| Compound | System | Theory | Remark | Result |
|---|---|---|---|---|
| amorphous In-Ga-Zn oxide (In:Ga:Zn = 4:1:1) | H atom (neighbours Zn at 1.67 Å (which has 3 O), In at 2.14 Å (5 O); nearest O at 2.39 and 2.71 Å) at an O vacancy with one H 2.0 Å away (charge 0; as H on metal; the missing O was bonded to 3 In and 1 Zn; the metals nearest to the vacant site are In at 1.9 Å, Ga at 1.9 Å, In at 2.5 Å, In at 3.0 Å and Zn at 3.0 Å) | r2SCAN | a learned potential made the glass; the structure isn't a minimum in HSE06; it may ionize in a larger cell; this form is never the stable one in HSE06 | net s spin on the atom (in its PAW sphere) 0.025 electrons |
| amorphous In-Ga-Zn-O (In:Ga:Zn = 2:3:1) | O atom (neighbours Ga at 1.87 Å (which has 4 O), Ga at 1.91 Å (3 O), In at 2.24 Å (6 O); 5.46 Å from the defect) at an O vacancy holding one H (charge 0; as H on metal; the missing O was bonded to 1 In, 2 Ga and 1 Zn; nearest metals Ga at 1.8 Å, Ga at 2.2 Å, In at 2.4 Å, Zn at 2.9 Å and Ga at 3.6 Å) | r2SCAN | a learned potential made the glass; it may ionize in a larger cell; this form is never the stable one in HSE06 | net s spin on the atom (in its PAW sphere) 0.009 electrons; net p spin on the atom (in its PAW sphere) 0.037 electrons |
| amorphous InGaZnO₄ | O atom (neighbours Ga at 1.88 Å (which has 3 O), Zn at 1.97 Å (4 O), Zn at 2.03 Å (5 O), In at 2.20 Å (5 O); 3.29 Å from the defect) at an O vacancy holding one H (charge 0; as H on metal; the missing O was bonded to 1 In, 1 Ga and 2 Zn; nearest metals Zn at 2.0 Å, Zn at 2.0 Å, Ga at 2.5 Å, In at 2.6 Å and Ga at 3.3 Å) | HSE06 on r²SCAN geometries | a learned potential made the glass; this form is never the stable one in HSE06 | net s spin on the atom (in its PAW sphere) 0.007 electrons; net p spin on the atom (in its PAW sphere) 0.047 electrons |
| amorphous gallium zinc oxide with an atomic Ga:Zn ratio of 2:1 | Zn atom (neighbours O at 1.97, 1.97, 2.10 and 2.10 Å; nearest metal Ga at 2.84 Å; 3.76 Å from the defect) at an O vacancy holding one H (charge 0; as H on metal; the missing O was bonded to 2 Ga and 1 Zn; nearest metals Zn at 1.7 Å, Ga at 1.8 Å, Ga at 2.2 Å, Zn at 3.8 Å and Zn at 3.8 Å) | r2SCAN | a learned potential made the glass; the structure isn't a minimum in HSE06; it may ionize in a larger cell; this form is never the stable one in HSE06 | net s spin on the atom (in its PAW sphere) 0.006 electrons; net p spin on the atom (in its PAW sphere) 0.001 electrons; net d spin on the atom (in its PAW sphere) 0.003 electrons |
| amorphous In-Ga-Zn oxide (In:Ga:Zn = 1:4:1) | Ga atom (neighbours O at 1.86, 1.93, 1.94, 2.04 and 2.26 Å; H at 1.85 Å; nearest metal Zn at 2.84 Å; 1.85 Å from the defect) at an O vacancy holding one H (charge 0; as H on metal; the missing O was bonded to 2 Ga; nearest metals Ga at 1.7 Å, Ga at 2.1 Å, Ga at 2.7 Å, Zn at 2.8 Å and Zn at 3.1 Å) | LAK on r²SCAN geometries | a learned potential made the glass; it may ionize in a larger cell; this form is never the stable one in HSE06 | net s spin on the atom (in its PAW sphere) 0.016 electrons; net p spin on the atom (in its PAW sphere) 0.021 electrons; net d spin on the atom (in its PAW sphere) 0.008 electrons |
| amorphous indium gallium oxide with an atomic In:Ga ratio of 1:2 | Ga atom (neighbours O at 1.86, 1.91 and 1.96 Å; nearest metal In at 3.08 Å; 1.82 Å from the defect) with the most spin in its sphere at an O vacancy with one H 3.7 Å away (charge 0; as H on metal; the missing O was bonded to 3 Ga; the metals nearest to the vacant site are Ga at 1.8 Å, Ga at 1.9 Å, In at 2.7 Å, Ga at 2.9 Å and Ga at 3.8 Å) | LAK on r²SCAN geometries | a learned potential made the glass; this form is never the stable one in HSE06 | net s spin on the atom (in its PAW sphere) 0.137 electrons; net p spin on the atom (in its PAW sphere) 0.102 electrons; net d spin on the atom (in its PAW sphere) 0.000 electrons |
| amorphous gallium zinc oxide with an atomic Ga:Zn ratio of 1:1 | O atom (neighbours Ga at 1.84 Å (which has 4 O), Zn at 1.98 Å (4 O), Zn at 2.02 Å (3 O), Zn at 2.08 Å (5 O); 3.36 Å from the defect) at an O vacancy holding one H (charge 0; as H on metal; the missing O was bonded to 1 Ga and 3 Zn; nearest metals Zn at 1.8 Å, Ga at 1.9 Å, Zn at 1.9 Å, Zn at 2.0 Å and Zn at 3.7 Å) | LAK on r²SCAN geometries | a learned potential made the glass; it may ionize in a larger cell; this form is never the stable one in HSE06 | net s spin on the atom (in its PAW sphere) 0.005 electrons; net p spin on the atom (in its PAW sphere) 0.038 electrons |
| amorphous In-Ga-Zn-O (In:Ga:Zn = 1:2:1) | Zn atom (neighbours O at 1.87, 1.93 and 1.93 Å; nearest metal Ga at 3.13 Å; 2.02 Å from the defect) at an O vacancy with two H 2.4 and 2.7 Å away (charge +1; as H2; the missing O was bonded to 1 In, 1 Ga and 1 Zn; the metals nearest to the vacant site are Ga at 2.0 Å, Zn at 2.0 Å, In at 2.9 Å, Ga at 3.1 Å and Ga at 3.2 Å) | LAK on r²SCAN geometries | a learned potential made the glass; this form is never the stable one in HSE06 | net s spin on the atom (in its PAW sphere) 0.016 electrons; net p spin on the atom (in its PAW sphere) 0.026 electrons; net d spin on the atom (in its PAW sphere) 0.014 electrons |
| amorphous In-Ga-Zn-O (In:Ga:Zn = 3:2:1) | Zn atom (neighbours O at 1.87, 1.91 and 2.06 Å; nearest metal Ga at 2.66 Å; 1.68 Å from the defect) at an O vacancy with one H 3.4 Å away (charge 0; as H on metal; the missing O was bonded to 1 Ga and 3 Zn; the metals nearest to the vacant site are Zn at 1.7 Å, Ga at 1.8 Å, Zn at 2.0 Å, In at 3.2 Å and Ga at 3.5 Å) | LAK on r²SCAN geometries | a learned potential made the glass; this form is never the stable one in HSE06 | net s spin on the atom (in its PAW sphere) 0.034 electrons; net p spin on the atom (in its PAW sphere) 0.050 electrons; net d spin on the atom (in its PAW sphere) 0.020 electrons |
| amorphous Ga2O3 | O atom (neighbours Ga at 1.86 Å (which has 4 O), Ga at 1.95 Å (5 O), Ga at 2.15 Å (5 O); 2.62 Å from the defect) at an O vacancy with one H 3.0 Å away (charge 0; as H on metal; the missing O was bonded to 3 Ga; the metals nearest to the vacant site are Ga at 1.2 Å, Ga at 1.8 Å, Ga at 2.5 Å, Ga at 3.1 Å and Ga at 3.2 Å) | r2SCAN | a learned potential made the glass; this form is never the stable one in HSE06 | net s spin on the atom (in its PAW sphere) 0.006 electrons; net p spin on the atom (in its PAW sphere) 0.073 electrons |
| amorphous indium zinc oxide with an atomic In:Zn ratio of 1:2 | In atom (neighbours O at 2.16, 2.18, 2.26, 2.29 and 2.59 Å; nearest metal Zn at 2.86 Å; 1.78 Å from the defect) with the most spin in its sphere at an O vacancy with one H 2.4 Å away (charge 0; as H on metal; the missing O was bonded to 2 In and 1 Zn; the metals nearest to the vacant site are In at 1.8 Å, Zn at 1.8 Å, In at 2.4 Å, In at 3.1 Å and Zn at 3.7 Å) | LAK on r²SCAN geometries | a learned potential made the glass; this form is never the stable one in HSE06 | net s spin on the atom (in its PAW sphere) 0.096 electrons; net p spin on the atom (in its PAW sphere) 0.079 electrons; net d spin on the atom (in its PAW sphere) 0.005 electrons |
| amorphous Ga-Zn oxide (Ga:Zn = 5:1) | H atom (no metal; nearest O at 2.31 and 2.46 Å) with the most spin in its sphere at an O vacancy with two H 3.8 and 4.0 Å away (charge +1; as unbonded H and H on metal; the missing O was bonded to 3 Ga; the metals nearest to the vacant site are Ga at 1.7 Å, Ga at 2.1 Å, Ga at 2.5 Å, Ga at 3.0 Å and Ga at 3.4 Å) | r2SCAN | a learned potential made the glass; this form is never the stable one in HSE06 | net s spin on the atom (in its PAW sphere) 0.334 electrons |
| amorphous gallium zinc oxide with an atomic Ga:Zn ratio of 1:5 | Zn atom (neighbours O at 1.95, 2.01, 2.03 and 2.15 Å; nearest metal Zn at 2.73 Å; 5.11 Å from the defect) at an O vacancy holding one H (charge 0; as H on metal; the missing O was bonded to 2 Ga and 1 Zn; nearest metals Ga at 1.7 Å, Zn at 2.0 Å, Ga at 2.9 Å, Zn at 3.0 Å and Zn at 3.3 Å) | LAK on r²SCAN geometries | a learned potential made the glass; it may ionize in a larger cell; this form is never the stable one in HSE06 | net s spin on the atom (in its PAW sphere) 0.003 electrons; net p spin on the atom (in its PAW sphere) 0.002 electrons; net d spin on the atom (in its PAW sphere) 0.000 electrons |
| amorphous In-Ga-Zn-O (In:Ga:Zn = 2:1:1) | In atom (neighbours O at 2.11, 2.18, 2.21, 2.22, 2.28 and 2.39 Å; nearest metal Zn at 3.06 Å; 5.0 Å from the defect) at an O vacancy (charge +1; the missing O was bonded to 2 In, 1 Ga and 1 Zn; nearest metals Ga at 2.2 Å, Zn at 2.2 Å, In at 2.4 Å, In at 2.7 Å and In at 3.2 Å) | HSE06 on r²SCAN geometries | a learned potential made the glass; this form is never the stable one in HSE06 | net s spin on the atom (in its PAW sphere) 0.002 electrons; net p spin on the atom (in its PAW sphere) 0.001 electrons; net d spin on the atom (in its PAW sphere) 0.001 electrons |
| amorphous indium gallium oxide with an atomic In:Ga ratio of 1:1 | In atom (neighbours O at 2.06, 2.08, 2.15, 2.24, 2.40 and 2.56 Å; nearest metal Ga at 3.06 Å; 5.25 Å from the defect) at an O vacancy holding one H (charge 0; as H on metal; the missing O was bonded to 3 In and 1 Ga; nearest metals Ga at 2.1 Å, In at 2.5 Å, In at 2.7 Å, In at 3.2 Å and In at 3.2 Å) | r2SCAN | a learned potential made the glass; this form is never the stable one in HSE06 | net s spin on the atom (in its PAW sphere) 0.001 electrons; net p spin on the atom (in its PAW sphere) 0.002 electrons; net d spin on the atom (in its PAW sphere) 0.001 electrons |
| amorphous indium zinc oxide with an atomic In:Zn ratio of 5:1 | O atom (neighbours Zn at 1.85 Å (which has 3 O), Zn at 1.98 Å (4 O), In at 2.08 Å (4 O); 2.38 Å from the defect) with the most spin in its sphere at interstitial H (charge 0; as H on metal; nearest metals Zn at 1.8 Å, In at 2.2 Å, In at 2.8 Å, In at 3.0 Å and Zn at 3.1 Å) | LAK on r²SCAN geometries | a learned potential made the glass; the structure isn't a minimum in HSE06; this form is never the stable one in HSE06 | net s spin on the atom (in its PAW sphere) 0.006 electrons; net p spin on the atom (in its PAW sphere) 0.270 electrons |